Simulation summary

1. one-layer AgSbP2S6 sheet adopting the CuInP2S6 structure, polar initial guess, then relaxed: DFT (LDA) (remark: not checked against measurements; another form is lower than the polar one) calculated band gap 1.65 eV
2. Ba-doped polar orthorhombic Hf0.5Zr0.5O2 (Pca2₁) with Ba on 3.12% of cation sites and charge-compensating vacancies on 1.56% of O sites, film constrained in plane to the (111) net of the polar phase, biaxially strained by +1%, own lowest-energy orientation, alloy modeled by one Zr16Hf15BaO63 SQS: DFT (r2SCAN) (remark: not checked against measurements) calculated band gap (counting any defect levels) 4.31 eV
3. zinc blende Zn0.67Mg0.33O with La on 8.33% of the cation sites and compensating vacancies on 4.17% of the cation sites, stress-free, one quasi-random Zn26Mg16La4O48 cell: r2SCAN+rVV10 (remark: the same calculation in HSE06 missed its lab check) calculated band gap (counting any defect levels) 2.21 eV
4. Cr-substituted GaN in the rocksalt structure (Cr cation-site fraction 4.17%), cell and ions relaxed to zero stress, single Ga46Cr2N48 SQS cell: HSE06 on r2SCAN+rVV10 geometries (remark: this method missed its lab check) calculated band gap (counting any defect levels) 2.05 eV